[r2SCAN on HSE06 geometries] boron nitride (BN) (F-43m, cubic), Co-on-B substitution, charge +1, spin 1/2, about Cs symmetry, nucleus: N with 3 B at 1.56 to 1.57 Å and 1 Co at 1.75 Å, 1.75 Å from the atom with the most spin, mean of 2 alike: ¹⁴N quadrupole coupling constant e²qQ/h = 1.85 MHz, ∫(ρ↑ − ρ↓) dV over the atom's Voronoi cell = -0.010 electrons
[r2SCAN on HSE06 geometries] rock-salt magnesium oxide, N-on-O substitution neighboring a Ti-on-Mg substitution, charge -1, spin 1, about C2 symmetry, nucleus: N with 5 Mg at 2.05 to 2.07 Å and 1 Ti at 2.08 Å, part of the defect, 2.08 Å from the atom with the most spin: ¹⁴N quadrupole coupling constant e²qQ/h = 0.57 MHz, ∫(ρ↑ − ρ↓) dV over the atom's Voronoi cell = 0.030 electrons